First-principles data

## SnTe2 (space group P21/m)
r2SCAN+rVV10 results
electrons per atom (filled shells, Sn 5s): 1.6
band centre from the Fermi level (filled shells, Sn 5s): -6.89 eV
electrons per atom (filled shells, Sn 5p): 2.2
electrons per atom (filled shells, Te 5s): 1.8
band centre from the Fermi level (filled shells, Te 5s): -11.19 eV
electrons per atom (filled shells, Te 5p): 4.2

## Zr3Rh9Sn3Si2 (space group P-62m, hexagonal)
DFT (r2SCAN) results
electrons per atom (filled shells, Sn 5p): 2.7
band centre from the Fermi level (filled shells, Sn 5p): -4.03 eV
electrons per atom (filled shells, Si 3p): 2.7
band centre from the Fermi level (filled shells, Si 3p): -4.83 eV

## Rb2Mg(SeO3)2 (space group R-3m)
DFT (r2SCAN) results
electrons per atom (filled shells, Rb 4p): 6.0
band centre from the valence band top (filled shells, Rb 4p): -9.01 eV
electrons per atom (filled shells, Se 4p): 2.2
band centre from the valence band top (filled shells, Se 4p): -4.48 eV
electrons per atom (filled shells, O 2p): 5.0
band centre from the valence band top (filled shells, O 2p): -2.21 eV

## CuCm2O4 (space group I4/mmm, tetragonal)
r2SCAN+U results
electrons per atom (filled shells, O 2p): 4.9
band centre from the Fermi level (filled shells, O 2p): -3.27 eV

## SrFeAuP (space group P4/nmm)
DFT (r2SCAN) results
electrons per atom (filled shells, Fe 3d): 6.8
band centre from the Fermi level (filled shells, Fe 3d): -2.95 eV
electrons per atom (filled shells, Au 5d): 9.8
band centre from the Fermi level (filled shells, Au 5d): -4.61 eV
electrons per atom (filled shells, P 3p): 4.3
band centre from the Fermi level (filled shells, P 3p): -4.02 eV

## Ti6IrGa3 (space group P21/m, monoclinic)
DFT (r2SCAN) results
electrons per atom (filled shells, Ti 3d): 2.9
band centre from the Fermi level (filled shells, Ti 3d): -1.67 eV
electrons per atom (filled shells, Ir 5d): 7.9
band centre from the Fermi level (filled shells, Ir 5d): -3.83 eV
electrons per atom (filled shells, Ga 4s): 1.2
band centre from the Fermi level (filled shells, Ga 4s): -7.04 eV

## NaCuGaF6 (space group C2/c, monoclinic)
r2SCAN+U results
electrons per atom (filled shells, F 2p): 5.6
band centre from the valence band top (filled shells, F 2p): -2.96 eV

## α-Ga4GeO8
DFT (r2SCAN) results
electrons per atom (filled shells, Ge 4p): 0.9
band centre from the valence band top (filled shells, Ge 4p): -4.37 eV
electrons per atom (filled shells, O 2p): 4.9
band centre from the valence band top (filled shells, O 2p): -2.57 eV

## LaVFe11 (space group Imm2)
DFT (r2SCAN) results
electrons per atom (filled shells, La 5d): 2.7
band centre from the Fermi level (filled shells, La 5d): -2.46 eV
electrons per atom (filled shells, La 4f): 0.2
band centre from the Fermi level (filled shells, La 4f): -1.53 eV
electrons per atom (filled shells, V 3d): 3.9
band centre from the Fermi level (filled shells, V 3d): -2.24 eV

## Ba6La2Al4O15 (space group P2/c, monoclinic)
DFT (r2SCAN) results
electrons per atom (filled shells, Al 3p): 0.8
band centre from the valence band top (filled shells, Al 3p): -2.32 eV
electrons per atom (filled shells, O 2p): 5.2
band centre from the valence band top (filled shells, O 2p): -1.34 eV

## RaLa3Sc4O11(OH) (space group Pm, monoclinic)
DFT (r2SCAN) results
electrons per atom (filled shells, O 2p): 5.0
band centre from the valence band top (filled shells, O 2p): -1.70 eV
electrons per atom (filled shells, H 1s): 0.3
band centre from the valence band top (filled shells, H 1s): -6.72 eV

## Mg14GaSi (space group Amm2, orthorhombic)
DFT (r2SCAN) results
electrons per atom (filled shells, Ga 4s): 1.7
band centre from the Fermi level (filled shells, Ga 4s): -5.92 eV
electrons per atom (filled shells, Ga 4p): 3.2
band centre from the Fermi level (filled shells, Ga 4p): -2.87 eV
electrons per atom (filled shells, Si 3p): 3.8
band centre from the Fermi level (filled shells, Si 3p): -2.84 eV

## C12H14Cl2N2Sn (space group P21/c)
r2SCAN+rVV10 results
electrons per atom (filled shells, N 2p): 3.6
band centre from the valence band top (filled shells, N 2p): -4.50 eV
electrons per atom (filled shells, H 1s): 0.7
band centre from the valence band top (filled shells, H 1s): -5.87 eV
electrons per atom (filled shells, Sn 5s): 1.1
band centre from the valence band top (filled shells, Sn 5s): -6.27 eV

## Pd13In9 (space group C2/m, monoclinic)
DFT (r2SCAN) results
electrons per atom (filled shells, Pd 4d): 9.4
band centre from the Fermi level (filled shells, Pd 4d): -3.00 eV
electrons per atom (filled shells, In 5s): 1.1
band centre from the Fermi level (filled shells, In 5s): -5.99 eV
electrons per atom (filled shells, In 5p): 1.9
band centre from the Fermi level (filled shells, In 5p): -3.49 eV

## Sc2ZrAuN (space group P4/mmm, tetragonal)
DFT (r2SCAN) results
electrons per atom (filled shells, N 2p): 4.2
band centre from the Fermi level (filled shells, N 2p): -4.49 eV

## YZnSn2 (space group P4/mmm, tetragonal)
DFT (r2SCAN) results
electrons per atom (filled shells, Y 4d): 2.5
band centre from the Fermi level (filled shells, Y 4d): -2.72 eV
electrons per atom (filled shells, Zn 3d): 10
band centre from the Fermi level (filled shells, Zn 3d): -7.56 eV
electrons per atom (filled shells, Sn 5s): 1.5
band centre from the Fermi level (filled shells, Sn 5s): -7.48 eV